First-principles data

crystal, space group, functional, surface energy γ [J m-2]
CaKSF (010) surface, Pnma, DFT (r2SCAN), 0.4